Computed values

TiN(111) with a full O layer on the sites of the next N layer and one third of the O terminated by H, versus amorphous SiO<sub>2</sub> (4.1 OH/nm²), initial uptake of tricarbonyl(trimethylenemethane)ruthenium after the inhibitor trimethoxy(propyl)silane (100 Pa; a layer with a one-molecule gap in each cell wherever it stays), P<sub>prec</sub> = 10 Pa by transition-state theory on rev-vdW-DF2//r2SCAN+rVV10 (no better than guessing on published processes) (remark: this method missed its lab check on sticking probabilities; first steps on ideal surfaces, not a film's selectivity; one patch of a glass that a learned potential made; the reference surface relaxed to a lower form; the slab has a lower form; this approach missed its lab check on selectivity; uptake on oxidised TiN is rough) -> decades of uptake selectivity, oxidised TiN over SiO<sub>2</sub>, at 150 °C -7.4